Calculated properties

scalar-relativistic LDA gives a two-atom system of uncharged O and Ar in free space (lowest-energy state found, with respect to the isolated atoms) (remark: not checked against measurements) a V(r = 2.4 Å) of -0.138 eV, a V(r = 2.6 Å) of -0.136 eV and a V(r = 2.8 Å) of -0.108 eV.
CCSD(T)//PBE0-D3(BJ) gives the gas-phase reaction GeH3(NEtMe) → GeH2(NEtMe) + H a bond strength as the dissociation enthalpy at T = 298 K of 336.5 kJ/mol.
LAK on r2SCAN geometries gives an In atom (bonded to 6 O; 3.86 Å from the defect) at an O vacancy holding two H (charge 0; as two H on metals; the missing O was bonded to 1 In, 1 Ga and 1 Zn; nearest metals Zn at 1.9 Å, Ga at 1.9 Å, In at 2.3 Å, Zn at 3.4 Å and Zn at 3.5 Å) in amorphous In-Ga-Zn-O (In:Ga:Zn = 5:1:6) (remark: such values missed their lab check, which had only other elements; a learned potential made the glass) a ¹¹⁵In quadrupole coupling C_Q (eQV_zz/h) of -103 MHz.
PBE0-D3(BJ)//ωB97X-D3(BJ) predicts that gaseous GeH3(SiMe3) (name: (trimethylsilyl)germane) (remark: not checked against measurements) has an AIE of 8.33 eV.